* monoclinic SrMg2Zn9 (No. 12): GGA-PBEsol density of states within about 0.4 eV of the Fermi level 0.295 states/eV per atom
* tetragonal Ge6Si3C (No. 119), tin substituting for carbon, 1 out of 5: GAM density of states within about 0.4 eV of the Fermi level 0.039 states/eV per atom